DFT results

PbGeC2 in P-4m2, -2% uniaxial strain along [110] by GGA-PBEsol -> strain energy per atom 3.030 meV per atom, uniaxial stress (tension positive) -3.156 GPa
2H graphite (C), shear strain of +2.25% between the [1-100] and [11-20] directions by rVV10 -> strain energy per atom 6.013 meV per atom, stress in shear 9.614 GPa